Simulation summary

With BLYP, we obtain for BaMgCd (space group #187) (remark: doubtful: it relaxed to a cell whose proportions differ from the given one's by over 8%) a near-Fermi-level density of states (DOS, window half-width ≈ 0.2 eV) of 0.909 states/eV per atom and a mean Fermi speed of 4.300 10⁵ m/s. With SCAN, we obtain for Pb2TiZrO6 (space group #99) (remark: doubtful: it includes the strain energy of another functional's geometry) a formation energy per atom of -2.6 eV/atom. With rVV10, we obtain for TaNbPt2S6Se2 (space group #8) (ε_biax = -4.5% in the (001) plane, all other strains zero) a mean nearest-neighbour (NN) spacing of 2.439 Å, a minimum first-shell distance around Nb of 2.381 Å and a maximum first-shell bond length around niobium of 2.998 Å. Calculations on Si3C (space group #166) with HSE06 yield a calculated band gap Eg of 0.0 eV. With GLLB-SC, we obtain for AlSiTe3 (space group C2/m) (+1.5% biaxial strain in the (001) plane) a calculated band gap Eg of 2.1 eV. Calculations on K2TeCl4 (space group #139) with SevenNet-l3i5 (machine-learned potential) yield a minimum optical phonon frequency ω_min at the Γ point (imaginary modes negative) of 49.69 cm-1. Calculations on TiCo2Si (space group Fm-3m) with PBEsol+SOC yield a near-Fermi-level density of states (DOS, window half-width ≈ 0.2 eV) of 0.463 states/eV per atom, a maximum local spin moment of 0.977 μB and a maximum absolute site-resolved orbital moment m_orb of 0.026 μB. With r²SCAN, we obtain for Cd2Hg3S3Se2 (space group #44) (ε_biax = +2.4% in the (001) plane, all other strains zero) a mean nearest-neighbour (NN) spacing of 2.623 Å, a minimum first-shell distance around Hg of 2.613 Å and a maximum first-shell bond length around mercury of 2.702 Å.